Calculated properties

| formula | symmetry | system | theory | result |
|---|---|---|---|---|
| trigonal Al3PAsSb | P3m1 | -4.5% biaxial strain parallel to (0001) | PET-MAD-S 1.6 (machine-learned potential) | atomic volume 22.6 Å3/atom |
| YSc6InN8 | Cmmm | +4.5% biaxial strain in the (001) plane, other dimensions held | vdW-DF-cx | CBM effective mass 0.28 m0 |